Calculated properties

compound & system & method & remark & result \\
\hline
gallium zinc oxide (amorphous, 2 Ga per 1 Zn) & O atom (bonded to 1 Ga and 2 Zn at 1.82 to 1.93 Å), pristine structure from quench run 7 & r2SCAN & such values missed their lab check; a learned potential made the glass & NQCC C_Q for ¹⁷O 3.14 MHz; electric-field-gradient (EFG) asymmetry η 0.39 \\
amorphous InGaZnO4 & O atom (bonded to 2 In and 1 Ga; 3.50 Å from the defect) at an O vacancy holding one H (charge -1; as H on metal; the missing O was bonded to 3 In and 1 Zn; nearest metals In at 1.7 Å, Zn at 1.7 Å, In at 2.1 Å, In at 2.5 Å and Ga at 3.6 Å) & HSE06 on r²SCAN geometries & such values missed their lab check; a learned potential made the glass; it may ionize in a larger cell; metals trap two of the electrons, and in HSE06 such forms are almost never as stable as charge +1 & NQCC C_Q for ¹⁷O 4.34 MHz \\
indium gallium oxide (amorphous, 1 In per 5 Ga) & O atom (neighbours Ga at 1.81 Å (which has 4 O), Ga at 1.91 Å (4 O), Ga at 2.01 Å (6 O); 3.63 Å from the defect) at an O vacancy (charge 0; the missing O was bonded to 3 Ga; nearest metals Ga at 1.4 Å, Ga at 1.8 Å, Ga at 2.2 Å, Ga at 3.4 Å and Ga at 3.4 Å) & r2SCAN & such values missed their lab check; a learned potential made the glass & NQCC C_Q for ¹⁷O 5.48 MHz; electric-field-gradient (EFG) asymmetry η 0.53 \\
amorphous mixed oxide of indium, gallium and zinc in the atomic proportions 3:1:1 & O atom (bonded to 3 In; 3.29 Å from the defect) at an O vacancy (charge 0; the missing O was bonded to 4 In; nearest metals In at 1.8 Å, In at 1.9 Å, In at 2.3 Å, In at 2.8 Å and Zn at 3.8 Å) & HSE06 on r²SCAN geometries & such values missed their lab check; a learned potential made the glass; the structure isn't a minimum in HSE06; includes a lasting rearrangement of the glass & NQCC C_Q for ¹⁷O 3.93 MHz \\